Computed values

[G0W0@r2SCAN (with r2SCAN's spin-orbit coupling added)] NaInSe₂ (R3̄m, #166): computed direct QP gap minus fundamental QP gap (G_0W_0, SOC included) = 0.23 eV
[G0W0@r2SCAN (with r2SCAN's spin-orbit coupling added)] Ti₃Sn₇O₂₀ (Cmmm, #65): computed direct QP gap minus fundamental QP gap (G_0W_0, SOC included) = 0.00 eV